Formula & Symmetry & Method & D(E) averaged from about 0.4 eV below to about 0.4 eV above E$_F$ [states/eV per atom] \\
\hline
ordered SnS$_{0.5}$Te$_{1.5}$ & P$\bar{3}$m1, #164 & LDA+SOC & 0.536 \\